MnAgBr3 (space group C2/m, monoclinic) by PBEsol => E_form -0.65 eV/atom